We ran r²SCAN+rVV10 on 2H-tungsten telluride and found that its elastic stiffness constant C33 is 44.15 GPa, its elastic stiffness constant C44 is 19.24 GPa and its polycrystalline Poisson's ratio ν (Hill average) is 0.185.
We ran r²SCAN on BC2Pt2 [I4/mmm] and found that its DOS within ~0.2 eV of EF is 0.354 states/eV per atom.
We ran HSE06@PBE on Ga5AlAs6 [P-4m2] (at 6 GPa) and found that its computed Eg^dir is 1.913 eV.
We ran HSE on Ge2SbTe5V [P3m1] and found that its largest local spin magnetic moment μ_spin is 2.092 μB.